Formula; Case; Method; d_min(F–Ge) at the defect (64-atom host supercell, 1 k-point) [Å]; Average distance between the defect C and its 2 neighbouring Ge atoms in a supercell of 64 lattice sites sampled at a single k-point [Å]
germanium (Ge); F interstitial adjacent to a C substitutional, at the measured lattice, charge +1, Cs symmetry; hybrid DFT (HSE06); 1.869; 2.048